Simulation summary

Calculations on a surface Si atom (bonded to 4 O, and to O of the adsorbate; 1.5 Å below the adsorbate-free surface's top heavy atom) beside intact adsorbed HCOOH on dehydrated amorphous SiO2 with strained, exposed Si sites and 1.4 free OH/nm² (adsorption density 0.69 nm⁻²) with HSE06 ΔSCF on r²SCAN+rVV10 geometries (remark: its lab check passed, but had no case like this; one small patch, and a learned potential made the glass; the surface is metastable, as it has a lower form; at best metastable, as a reacted form is lower) yield a Si 2p3/2 core-electron binding energy (CEBE) from the adsorbate-free substrate's vacuum level on a scale anchored to one measured line of 109.76 eV and a Si 2p3/2 core-level shift with respect to the substrate line of 0.91 eV.
Calculations on a Si atom (bonded to 4 Cl) of gaseous silicon tetrachloride (SiCl4) (isolated-molecule calculation) with PBEsol ΔSCF on r²SCAN+rVV10 geometries yield a Si 2p3/2 binding energy (referenced to the vacuum level, calibrated to one measured line) of 109.99 eV and a Si 2p3/2 binding energy shift relative to Si bonded to 4 H in gas-phase SiH4 of 2.89 eV.